DFT results

Task: estimate the r²SCAN result for a Zn atom (bonded to 4 O; 2.41 Å from the defect) at an O vacancy (charge +2; the missing O was bonded to 1 In and 3 Zn; nearest metals In at 2.3 Å, Zn at 2.4 Å, Zn at 2.5 Å, Zn at 2.7 Å and Zn at 3.3 Å) in amorphous In-Zn-O with In:Zn = 1:2 (remark: not checked against measurements; a learned potential made the glass; without the cell's charged background, about 0.2 eV higher per unit of positive charge; with the core hole its sign may differ).
Answer: initial-state Zn 1s binding-energy shift (relative to its element's mean in the defect-free film) -0.01 eV and initial-state Zn 1s binding-energy shift (relative to the same atom without the defect) 0.33 eV

Q: What does PBEsol give for interstitial C at the coincidence interface of B20 CoSi(001) with Ti(0001) (one impurity atom per 1.15 nm², near-coincidence match of 6:15 surface cells, in-plane rotation 0°, misfit accommodated by straining the titanium 3.4% and -0.5%) (remark: the same calculation in r2SCAN missed its lab check; an idealized interface, with no sites tried inside the Ti; the partner has distorted; the interface was relaxed in a higher electronic state; a lower, rearranged form isn't counted; the conductor would break within itself first)?
A: The Rice-Wang change in the work of separation per solute atom (negative if embrittling) (solute on the CoSi fracture surface) is 2.75 eV.

Q: What does RPBE-D3//r²SCAN+rVV10 give for AlMe3 adsorbed on amorphous SiO2 with 4.1 Si-CH3 per nm² (undissociated, 0.69 molecules/nm²) (remark: not checked against measurements; one small patch, and a learned potential made the glass; counts from the monomer, though the vapour can be largely dimers; at best metastable, as a reacted form is lower in r2SCAN+rVV10)?
A: The adsorption energy (negative if bound) is -0.68 eV.

Q: What does PBEsol + Boltzmann transport with a constant relaxation time give for ScCoB4 in Pbam (r2SCAN cell and atomic positions, with b > a > c) (remark: the same calculation in r2SCAN missed its lab check on Hall coefficients for a constant mean free path; the mean Hall coefficient's sign depends on the scattering that is assumed)?
A: The ordinary weak-field Hall coefficient at 295 K (negative if electron-like) (field along a) is 1.92 ×10⁻¹⁰ m³/C, the ordinary weak-field Hall coefficient at 295 K (negative if electron-like) (field along b) is 5.53 ×10⁻¹⁰ m³/C, the ordinary weak-field Hall coefficient at 295 K (negative if electron-like) (field along c) is -3.62 ×10⁻¹⁰ m³/C and the ordinary weak-field Hall coefficient at 295 K (negative if electron-like) (averaged over directions) is 1.28 ×10⁻¹⁰ m³/C.